Q: What does PBEsol give for a neutral missing Al atom (site 2 of 3) in triclinic GaAlAs2 (P1, #1) (supercell size: 24 atoms)?
A: The computed width of the largest electronic gap close to EF is 0.585 eV and the computed E_LUMO − E_HOMO is 0.000 eV.

Task: estimate the LDA result for neutral antisite As on the Sb sublattice (site 1 of 3) in trigonal In3AlAsSb3 (P3m1, #156) (supercell size: 32 atoms).
Answer: electronic density of states near the Fermi level (within about 0.4 eV) 0.071 states/eV per atom

Task: estimate the LDA result for monoclinic CaMnF5 (C2/c, #15) (remark: not the ground state).
Answer: max. atomic spin moment ms 3.837 μB

Q: What does PBEsol give for a film with its surfaces parallel to the (110) planes of NbPdZn2 (thickness ≈ 8 Å, indices referred to the ordered cell)?
A: The electronic density of states near the Fermi level (within about 0.2 eV) is 0.688 states/eV per atom.